Calculated properties

Q: What does GGA-PBEsol give for trigonal TiRuCN [P-3m1] (remark: doubtful: the cell is unstable against strain in DFT)?
A: The elastic stiffness c11 is 418.7 GPa, the elastic stiffness c12 is 158.1 GPa, the elastic stiffness c13 is 185.9 GPa, the elastic stiffness c33 is 583.9 GPa and the elastic stiffness c44 is -105.3 GPa.

Q: What does GGA-PBEsol give for trigonal CsZnInBr6 [P312]?
A: The me* is 0.54 mₑ.

Task: estimate the EAM (force field) result for orthorhombic PtPd2 [Cmcm] (-4.5% [001] uniaxial strain, lateral dimensions fixed).
Answer: lowest optical phonon frequency at Γ (imaginary shown as negative) 105.7 cm-1

Q: What does GGA-PBEsol give for tetragonal YCuOSe [P4/nmm]?
A: The bulk modulus B is 93 GPa.